In2GaAlO6 [R3] / PBE / theoretical E_g^dir: 2.108 eV
Ga₄Al₂P₃As₃ [No. 156] / PBEsol / theoretical E_g^dir: 0.743 eV